Simulation summary

dissociative electron attachment to gas-phase OsOCl$_{4}$ yielding OsOCl$_{3}$⁻ + Cl by ωB97M-V//ωB97X-D3(BJ) (remark: not checked against measurements; far from the other functionals) -> thermodynamic threshold energy at 0 K -1.22 eV
the reaction Al(dmap)Cl2* → Al(dmap)Cl* + Cl* on Al-terminated θ-CuAl2(001), dmap: 1-dimethylamino-2-propoxide by harmonic transition-state theory on r2SCAN+rVV10//rev-vdW-DF2 (remark: the same calculation in rev-vdW-DF2 missed its lab check on barriers) -> log10 of the forward rate constant in s⁻¹ at 200 °C 9.4, log10 of the forward rate constant in s⁻¹ at 300 °C 9.9, log10 of the forward rate constant in s⁻¹ at 400 °C 10.3, log10 of the reverse rate coefficient in s⁻¹ per surface site at 300 °C, for unit coverages of the reacting species 10.6, log10 of the reaction probability per gas-surface collision at 300 °C 0.0
pristine NiAl (110) facet, C atom (bonded to 3 H and Si; one of 3 alike) of intact adsorbed SiMe3F, 1.08 nm⁻² coverage by r2SCAN on r2SCAN+rVV10 geometries (remark: the hole is probably overscreened in this small cell) -> Q$_{Bader}$ of C (final state, incl. core-hole charge) -1.47 e, adsorbate's uptake of Bader electrons in response to core ionisation (overstates the charge transfer) 0.29
bare (111)-oriented aluminum surface, O atom (in Cl2MoO; bonded to Mo, and to Al of the surface) of the adsorbed product of the step MoO2Cl2 → MoOCl2* + O*, 0.91 nm⁻² coverage by PBEsol ΔSCF on r2SCAN+rVV10 geometries (remark: not checked against measurements; the product may have lower forms) -> O 1s XPS chemical shift referenced to O bonded to Mo in the free MoO$_{2}$Cl$_{2}$ molecule after addition of the adsorbate-free surface's work function -3.85 eV
perovskite-phase SrHfO$_{3}$ with 1 aluminum and 1 tantalum co-substituted for hafnium in every 8 formula units, lowest-energy configuration found, relaxed to zero stress, space group P$\bar{1}$ by r2SCAN+rVV10 (remark: not checked against measurements) -> average length of the bonds to aluminum 1.961 Å, length of the shortest bond to any aluminum atom 1.932 Å, effective coordination number (ECN) of aluminum 5.9, Δr$_{max}$(Al) from the ideal site 0.00 Å, Δr$_{max}$(O) from the ideal site 0.50 Å
Rh (space group Fm$\bar{3}$m), pair of substitutional aluminum (replacing rhodium) and interstitial carbon atoms, 4.27 Å pair in a 108-site cell, 1 host atom common to both first shells, C–Rh coordination number 6 by r²SCAN -> relaxation volume difference ΔΩ$_{rel}$ (pair minus sum of isolated defects) -0.2 Å³, largest shift in position of any host atom 0.12 Å, partial charge on aluminum from Bader analysis 2.08 e, nearest Al–Rh separation 2.62 Å, displacement of Al from the ideal lattice site 0.02 Å, partial charge on carbon from Bader analysis -0.56 e
the reaction Mo(EtCp)* → Mo(cyclo[C(CH2CH2)CHCHCHCH])* + H* on Mo(110) by harmonic transition-state theory on optB88-vdW//rev-vdW-DF2 (remark: the same calculation in rev-vdW-DF2 missed its lab check on barriers) -> log10 of the forward rate constant in s⁻¹ at 200 °C 5.8, log10 of the forward rate constant in s⁻¹ at 300 °C 7.0, log10 of the forward rate constant in s⁻¹ at 400 °C 7.8, log10 of the reverse rate coefficient in s⁻¹ per surface site at 300 °C, for unit coverages of the reacting species 3.8
adsorbed SiCl$_{3}$OCH(CH$_{2}$N(CH$_{3}$)$_{2}$)(CH$_{3}$) on the Ni/Si-terminated (111) surface of NiSi by r2SCAN+rVV10//rev-vdW-DF2 (remark: the same calculation in rev-vdW-DF2 missed its lab check) -> chemisorption or physisorption energy (negative if bound) -1.71 eV, formation energy (against CH4(g), NH3(g), H2O(g), SiH4(g), HCl(g) and H2(g)) -0.17 eV